Simulation summary

compound & space group & system & method & remark & initial-state Sr 3d BE shift vs. the perfect crystal (avg. of 8 atoms, 3.2 Å from defect center) [eV] & initial-state Ti 2p BE shift vs. the perfect crystal (avg. of 6 atoms, 3.9 Å from defect center) [eV] \\
\hline
tetragonal SrTiO3 & I4/mcm & vacancy of Ti, charge -4 & r2SCAN meta-GGA & such values missed their lab check, which had only other elements & 0.05 & -0.66 \\